Simulation summary

| Compound | Symmetry | Theory | Result | lab value |
|---|---|---|---|---|
| Sb3AsO2S4 | P1 | r²SCAN+D4 | density 4.55 g/cm³; energy above competing phases 16 meV/atom | - |
| ScIrBi | F-43m | GGA-PBEsol | density 11.29 g/cm³; states at Fermi level 0.85 per eV per atom | - |
| CsPdTlSb2 | Cmcm | r²SCAN+rVV10 | density 6.83 g/cm³; energy above competing phases 37 meV/atom; cohesive energy 3.02 eV/atom | - |
| K2Se | Pnma | r²SCAN | density 2.55 g/cm³; energy above competing phases 15 meV/atom; cohesive energy 2.69 eV/atom | K2Se (Fm-3m): density = 2.29 g/cm³, cohesive energy = 2.7 eV per atom (heats of formation) |
| LiGdCl4 | I41/a | r²SCAN | density 3.68 g/cm³; energy above competing phases 1 meV/atom; cohesive energy 4.22 eV/atom | - |
| alpha-MoB2 | - | GGA-PBEsol | density 7.55 g/cm³; states at Fermi level 0.49 per eV per atom | density = 7.78 g/cm³ (hexagonal, theoretical density) |
| CaCdIn2 | P4/mmm | r²SCAN | density 6.32 g/cm³; energy above competing phases 84 meV/atom; cohesive energy 2.35 eV/atom; states at Fermi level 0.49 per eV per atom | - |
| SrLa3Te2 | I4mm | GGA-PBE | density 6.33 g/cm³; energy above competing phases 111 meV/atom; cohesive energy 4.19 eV/atom; states at Fermi level 0.95 per eV per atom | - |
| CsGeBr3 | Pmc21 | r²SCAN+rVV10 | density 4.27 g/cm³; energy above competing phases -25 meV/atom; cohesive energy 3.09 eV/atom | - |
| CaAg2S2 | P-3m1 | r²SCAN | density 5.13 g/cm³; energy above competing phases 22 meV/atom | - |
| Mg4Ag3Bi | P4/mmm | r²SCAN | density 6.47 g/cm³; energy above competing phases 73 meV/atom; cohesive energy 2.38 eV/atom; states at Fermi level 0.25 per eV per atom | - |
| Al4Si2C5 | R-3m | r²SCAN | density 3.07 g/cm³; energy above competing phases 72 meV/atom; cohesive energy 5.80 eV/atom | - |